| formula | symmetry | case | functional | remark | result |
|---|---|---|---|---|---|
| B3 AlP | - | Zr substituting for Al, charge state +1 | GGA-PBEsol | from a small supercell, whose images affect the defect strongly | on-site IFC of Zr (isotropic) 13.7 eV/Å² |
| alpha-Al₂O₃ | #167 | Zr substituting for Al, charge state +1 | HSE06 | - | on-site force constant of Zr along the softest direction 25.3 eV/Å²; on-site IFC of Zr (intermediate axis) 35.7 eV/Å²; largest eigenvalue of the on-site force-constant matrix of Zr 35.7 eV/Å² |
| Ga1 In1 O4 Zn1 | #160 | Zr substituting for Ga, ordered structure, +1 charge state | r²SCAN | - | on-site force constant of Zr along the softest direction 23.8 eV/Å²; on-site IFC of Zr (intermediate axis) 31.2 eV/Å²; largest eigenvalue of the on-site force-constant matrix of Zr 31.2 eV/Å² |
| diamond (C) | - | Zr substitutional, zero net charge | GGA-PBEsol | from a small supercell, whose images affect the defect strongly | on-site force constant of Zr along the softest direction 25.3 eV/Å²; on-site IFC of Zr (intermediate axis) 62.4 eV/Å²; largest eigenvalue of the on-site force-constant matrix of Zr 62.4 eV/Å² |